First-principles data

clean AlN(10-10), surface Al atom (bonded to 3 N, and to N of the adsorbate; 0.2 Å above the adsorbate-free surface's top heavy atom) beside the adsorbed product of the step SiH3(NiPr2) → SiH3* + NiPr2*, adsorbed at an areal density of 1.08/nm²; r2SCAN ΔSCF on r2SCAN+rVV10 geometries (remark: its lab check passed, but had no case like this; its calibration, in a metal, may not carry over; the product may have lower forms); Al 2p3/2 binding energy (referenced to the vacuum level of the adsorbate-free surface, calibrated to one measured line): 78.24 eV
pristine α-Al2O3(0001), surface Al atom (bonded to 3 O, and to N of the adsorbate; 0.4 Å above the adsorbate-free surface's top heavy atom; one of 3 alike) beside intact adsorbed Al(NMe2)3, adsorbed at an areal density of 0.73/nm²; HSE06 ΔSCF on r2SCAN+rVV10 geometries (remark: its lab check passed, but had no case like this; partly dissociated, with a bond stretched by over 18%; its calibration, in a metal, may not carry over); Al 2p3/2 binding energy (referenced to the vacuum level of the adsorbate-free surface, calibrated to one measured line): 78.29 eV
Ta(110) (clean surface), Al atom (in AlCl2; bonded to 2 Cl, and to 3 Ta of the surface) of the adsorbed product of the step AlCl3 → AlCl2* + Cl*, adsorbed at an areal density of 0.81/nm²; RPBE ΔSCF on r2SCAN+rVV10 geometries (remark: its lab check passed, but had no case like this; its calibration, in a metal, may not carry over; the product may have lower forms); Al 2p3/2 core-level binding energy relative to EF (calibrated against one experimental peak): 73.36 eV
Co(0001) (clean surface), Al atom (in CH3Al; bonded to C, and to 3 Co of the surface) of reacted AlMeCl2 (split into CH3Al (on Co) and 2 × Cl (on Co)), adsorbed at an areal density of 1.19/nm²; PBEsol ΔSCF on r2SCAN+rVV10 geometries (remark: its lab check passed, but had no case like this; its calibration, in a metal, may not carry over; other products may be lower); Al 2p3/2 core-level binding energy relative to EF (calibrated against one experimental peak): 72.53 eV
(010) β-Ga2O3 hydroxylated to 5.8 bridging and 5.8 terminal OH/nm², Al atom (in AlCl2; bonded to 2 Cl, and to 3 O of the surface) of the adsorbed product of the step O-H* + AlCl3 → O-AlCl2* + HCl, adsorbed at an areal density of 0.73/nm²; PBEsol ΔSCF on r2SCAN+rVV10 geometries (remark: its lab check passed, but had no case like this; its calibration, in a metal, may not carry over; the product may have lower forms); Al 2p3/2 binding energy (referenced to the vacuum level of the adsorbate-free surface, calibrated to one measured line): 79.54 eV
OH-terminated α-cristobalite SiO2(101) bearing 4.9 single Si–OH groups per square nanometer, Al atom (in AlCl; bonded to Cl, and to 3 O of the surface) of the adsorbed product of the step O-H* + O-AlCl2* → (O)2AlCl* + HCl (earlier: AlCl3 monomer binds at O-H and loses Cl as HCl), adsorbed at an areal density of 0.61/nm²; HSE06 ΔSCF on r2SCAN+rVV10 geometries (remark: its lab check passed, but had no case like this; its calibration, in a metal, may not carry over; the product may have lower forms); Al 2p3/2 binding energy (referenced to the vacuum level of the adsorbate-free surface, calibrated to one measured line): 80.84 eV
bare Al(111), surface Al atom (bonded to 8 Al, and to Co of the adsorbate; 0.2 Å above the adsorbate-free surface's top heavy atom) beside the adsorbed product of the step CoCp2 → Co(C5H5)* + C5H5*, coverage 0.91 per nm²; RPBE ΔSCF on r2SCAN+rVV10 geometries (remark: its lab check passed, but had no case like this; the product may have lower forms); Al 2p3/2 core-level binding energy relative to EF (calibrated against one experimental peak): 72.86 eV; aluminum 2p3/2 core-electron binding energy shift (ΔCEBE) from the same level in the substrate: 0.22 eV